{"compound": "orthorhombic silicon monoselenide", "space_group": "Cmc2_1, orthorhombic", "system": "isolated sheet, layer count 2", "method": "r²SCAN+D4", "cleavage energy Ecl [J/m²]": 0.23}
{"compound": "trigonal La2PbI2", "space_group": "P-3m1, trigonal", "method": "r²SCAN+rVV10", "computed maximum gap around the Fermi energy [eV]": 0.404, "computed energy separation between the highest filled and lowest empty states [eV]": 0.404}
{"compound": "trigonal Ga7AlN5As3", "space_group": "P3m1, trigonal", "system": "Pb(Ga) defect (next to 1 N), 1 out of 14", "method": "PBEsol", "remark": "doubtful: the cell isn't fully relaxed", "N(E) within ~0.4 eV of EF [states/eV per atom]": 0.105}
{"compound": "rhombohedral LaYGeSe", "space_group": "R3m, rhombohedral", "system": "(11-20) surface, film thickness 8.4 Å", "method": "HSE06", "remark": "doubtful: the gap is so narrow that the bands may be crossed or inverted", "computed VBM–CBM gap [eV]": 0.14}